Simulation summary

Within HSEsol, the (110) surface of CdPdO2 (Pmna) (5.3 Å film) is found to have a theoretical direct band gap of 2.230 eV.
VMoC (I-4m2) was studied in DFT-LDA, where its mean density of states in a window of roughly ±0.2 eV centred on E<sub>F</sub> equals 0.698 states/eV per atom.
The neutral V<sub>In</sub> defect in zinc-blende indium monophosphide (32-atom supercell, P-rich conditions) was studied in SevenNet-l3i5+D3(BJ) (machine-learned potential), where its formation enthalpy equals 2.59 eV.
The (10-10) surface of WN (P63/mmc) (7.3 Å film) was studied in DFT (PBEsol), where its surface energy per unit area equals 1.37 J m-2.
The (100) surface of HfNi2Si2 (I4/mmm) (9.3 Å film) was studied in DFT (PBEsol), where its surface energy per unit area equals 2.51 J m-2.
Within PW91, cubic Ag4 La3 Li1 (Im-3m) (remark: doubtful: the cell and its end members may not have kept one structure) is found to have an energy of mixing ΔE<sub>mix</sub> (reference states: LiAg and LaAg, both in space group Pm-3m) of 73.48 meV/atom.
The As<sub>Ge</sub> defect in tetragonal ordered Sn<sub>0.5</sub>Ge<sub>0.5</sub> (P4/nmm) (substituted fraction x = 1/16) was studied in DFT (PBEsol) (remark: doubtful: it includes the strain energy of another functional's geometry), where its substitution energy equals -0.26 eV.
The Cu<sub>Si</sub> defect (14-fold site) in monoclinic Ge2 Si2 Ti1 Zr1 (C2) (substituted fraction x = 1/12) was studied in DFT (PBEsol), where its mean density of states in a window of roughly ±0.4 eV centred on E<sub>F</sub> equals 0.433 states/eV per atom.